DFT results

r2SCAN+rVV10 run on CdGaSbTe (space group Pca21), temperature: 300 finished: maximum directional lattice thermal conductivity at room temperature from the Boltzmann transport equation with r2SCAN = 4.60 W/(m·K), κ_L (avg., isotopically pure, 300 K, r2SCAN-BTE) = 4.23 W/(m·K), proportion of heat-carrying phonon scattering due to four-phonon interactions in an r2SCAN BTE calculation at room temperature = 17.0 %, phonon mean free path at 50% cumulative lattice thermal conductivity at room temperature (BTE, r2SCAN) = 150.4 nm, aa component of the lattice thermal conductivity tensor at room temperature (BTE with r2SCAN force constants) = 3.95 W/(m·K), r2SCAN lattice thermal conductivity κ_L in the b direction at room temperature from the phonon Boltzmann equation = 4.00 W/(m·K)
r²SCAN run on Al6C3N2 (space group R-3m), temperature: 300 finished: maximum directional lattice thermal conductivity at room temperature from the Boltzmann transport equation with r2SCAN = 25.42 W/(m·K), κ_L (avg., isotopically pure, 300 K, r2SCAN-BTE) = 24.37 W/(m·K), proportion of heat-carrying phonon scattering due to four-phonon interactions in an r2SCAN BTE calculation at room temperature = 6.9 %, phonon mean free path at 50% cumulative lattice thermal conductivity at room temperature (BTE, r2SCAN) = 36.0 nm, aa component of the lattice thermal conductivity tensor at room temperature (BTE with r2SCAN force constants) = 25.42 W/(m·K), r2SCAN lattice thermal conductivity κ_L in the b direction at room temperature from the phonon Boltzmann equation = 25.42 W/(m·K)